First-principles data

- MoCs₂Cl₃Br₃ (R3m): DFT-PBE atomic volume 35.4 Å³/atom
- Zn₅CdS₆ (P3m1): Stillinger-Weber (force field) polycrystalline shear modulus in the Voigt-Reuss-Hill approximation 27.61 GPa, Hill Young's modulus EH 74.12 GPa, single-crystal elastic constant C11 116.1 GPa, single-crystal elastic constant C12 55.92 GPa, single-crystal elastic constant C13 59.04 GPa, single-crystal elastic constant C33 124.8 GPa